According to DFT-PBE, trigonal Cs₄Cu₆Te₅ (P31m, #157) ((112̄0) biaxial strain, ε = +1.6%) (remark: doubtful) has a hole eff. mass (directional harmonic avg.) of 4.445 m₀.

According to WC, trigonal Ge₃Si₅ (P3m1, #156) (biaxially strained by -1.5% in the (0001) plane, cell otherwise fixed) has a calculated bandgap of 0.22 eV.